Simulation summary

[harmonic transition-state theory on r2SCAN+rVV10//rev-vdW-DF2] CHCHCHCHCHCO* fragmentation step giving CHCHCHCHCH* + CO* on an Rh(100) slab (remark: the same calculation in rev-vdW-DF2 missed its lab check on barriers): base-10 logarithm of the forward reaction rate constant in s⁻¹ at 200 °C = 5.1, base-10 logarithm of the forward reaction rate constant in s⁻¹ at 300 °C = 6.6, base-10 logarithm of the forward reaction rate constant in s⁻¹ at 400 °C = 7.7, log₁₀(k_−1/s⁻¹), reverse step, per site with θ = 1 for each reacting adsorbate, T = 300 °C = 1.1
[harmonic transition-state theory on r2SCAN+rVV10//rev-vdW-DF2] decomposition of surface-bound MoO2I2 to surface-bound MoO2I and I on Mo(321) already carrying 5.4 I adatoms per nm², slab area 1.11 × 10⁻¹⁴ cm² per cell (remark: the same calculation in rev-vdW-DF2 missed its lab check on clean surfaces' barriers; the layer rearranges into a higher form than its reference, and a lower one may exist; the saddle has no imaginary mode on a rigid slab; may be too fast, as any rise to the separated fragments isn't counted): base-10 logarithm of the forward reaction rate constant in s⁻¹ at 200 °C = -3.9, base-10 logarithm of the forward reaction rate constant in s⁻¹ at 300 °C = -1.0, base-10 logarithm of the forward reaction rate constant in s⁻¹ at 400 °C = 1.1